First-principles data

Calculations on AlVO4 (space group F-43m) with BLYP+U yield a conduction-band effective mass of 3.61 m0.
Calculations on BaInAs (space group P3m1) with hybrid DFT (HSE06) yield a conduction-band effective mass of 0.44 m0.
With DFT (r2SCAN), we obtain for Ga4AlAsP4 (space group R3m) a conduction-band effective mass of 0.38 m0.
With DFT (PBEsol), we obtain for BaCaW2S8 (space group I-4) a conduction-band effective mass of 0.93 m0.
With SCAN, we obtain for LiNbOsSn (space group F-43m) a conduction-band effective mass of 0.38 m0.
With DFT (PBEsol), we obtain for Ca6Se3TeS2 (space group C2/m) (remark: doubtful) a conduction-band effective mass of 0.38 m0.
Calculations on ZrSn2S3Se3 (space group P3m1) with DFT (r2SCAN) yield a conduction-band effective mass of 0.51 m0.
Calculations on GaScInN3 (space group Imm2) with r²SCAN+rVV10 yield a conduction-band effective mass of 0.17 m0.
Calculations on Ba3HfTi2O9 (space group P-3m1) with DFT (PBEsol) yield a conduction-band effective mass of 0.62 m0.
Calculations on Ta4Rh4Ga2BiSb (space group I-4) with DFT (PBEsol) (remark: doubtful) yield a conduction-band effective mass of 0.28 m0.
Calculations on TiSi6C7 (space group R3m) with TASK yield a conduction-band effective mass of 0.99 m0.
Calculations on KSbTe2 (space group R3m) with DFT (r2SCAN) yield a conduction-band effective mass of 0.16 m0.
With DFT (r2SCAN), we obtain for Cs2Cd2SSe2 (space group C2/m) a conduction-band effective mass of 0.26 m0.
Calculations on K6AgAuO2 (space group P-6m2) with LAK yield a conduction-band effective mass of 0.75 m0.
With BEEF-vdW, we obtain for K2AgLiTeSe (space group I2_12_12_1) a conduction-band effective mass of 0.19 m0.
Calculations on NaIrTe2 (space group R3m) with HLE17 yield a conduction-band effective mass of 0.26 m0.
With DFT (r2SCAN), we obtain for TiIrCdAl (space group F-43m) a conduction-band effective mass of 1.57 m0.
Calculations on RbLi2SeCl (space group I4mm) with LAK yield a conduction-band effective mass of 0.45 m0.
Calculations on BeHgZnTe3 (space group Imm2) with DFT (PBEsol) yield a conduction-band effective mass of 0.08 m0.
Calculations on CdBeZn2O4 (space group I-42m) with DFT (r2SCAN) yield a conduction-band effective mass of 0.25 m0.
Calculations on KAsTe2 (space group R3m) with AK13 yield a conduction-band effective mass of 0.23 m0.
Calculations on Cd3PbSTe3 (space group P3m1) with DFT (r2SCAN) yield a conduction-band effective mass of 0.28 m0.
Calculations on Ba2AlIn3Se4Te4 (space group Pm) with r²SCAN+D3(BJ)-ATM yield a conduction-band effective mass of 0.40 m0.
Calculations on CdPSeS2 (space group C2/m) with r²SCAN+D4 yield a conduction-band effective mass of 0.27 m0.
With DFT (r2SCAN), we obtain for Cs3CuF6 (space group P-1) (remark: doubtful) a conduction-band effective mass of 2.33 m0.
With rVV10, we obtain for CuAgS2C2O6F6 (space group R3) a conduction-band effective mass of 1.03 m0.
Calculations on CsAuH3 (space group I4/mmm) with BLYP (remark: doubtful) yield a conduction-band effective mass of 0.49 m0.
Calculations on Fr2K2OBrCl (space group I4mm) with DFT-LDA yield a conduction-band effective mass of 0.30 m0.
Calculations on RbKP2F8 (space group C2) with r²SCAN+D3(BJ) yield a conduction-band effective mass of 1.61 m0.
With PBEsol+D3(BJ), we obtain for BaMgB2O5 (space group C2) a conduction-band effective mass of 0.51 m0.
With HISS, we obtain for strontium zinc oxide (SrZnO2) (space group P3_121) a conduction-band effective mass of 0.40 m0.
Calculations on Ca2PbCl6 (space group C2/m) with r²SCAN+rVV10 yield a conduction-band effective mass of 0.86 m0.